tetragonal In₃AsSb₂ (space group I4̄m2, No. 119), (100) facet, d_slab = 4.5 Å | hybrid DFT (HSE06) | electron affinity (EA) 3.64 eV
orthorhombic Sb₂Se₃ (antimony selenide) (space group Pnma, No. 62), 2D form, 1 layer thick | PBEsol+D3(BJ) | electron affinity (EA) 4.46 eV [measured: Sb2Se3 (Pnma): electron affinity 4.15 eV]
wurtzite cadmium telluride (space group P6₃mc, No. 186), (101̄0) facet, d_slab = 11.9 Å | RPBE+D3 | electron affinity (EA) 3.78 eV [measured: CdTe (zinc blende, F-43m): electron affinity 4.28 eV (300 K)]
beta-GaAlO₃, (001) facet, d_slab = 16.7 Å | DFT (PBEsol) | electron affinity (EA) 4.78 eV